InGaS3 in P61
functional: r2SCAN+rVV10, averaged at 300 K
average hole effective mass: 3.04 mₑ

BaCa15Ge16O48 in Cm
functional: r2SCANh
calculated electronic band gap: 3.53 eV

CuTi3O in No. 63
functional: r2SCAN
V/N: 13.0 A^3/atom

PdMo16W15 in No. 216
functional: r2SCAN
V/N: 15.7 A^3/atom

Hf7RhO16 in No. 1
functional: r2SCAN
V/N: 11.2 A^3/atom

Ca3PbS4 in Pm-3m
functional: the study of doping limits (r2SCAN+rVV10, against HSE06's band edges)
p-type Fermi-level pinning energy above the valence-band maximum: -1.85 eV
n-type dopability limit below the conduction-band minimum (CBM): 0.71 eV

Co6Ca6IBr2 in No. 187, (0001) facet
functional: r2SCAN
work function φ: 4.02 eV

Zn2SiTe4 in No. 121
functional: G0W0 from r2SCAN
calculated electronic energy gap Eg in the G0W0 approximation: 2.33 eV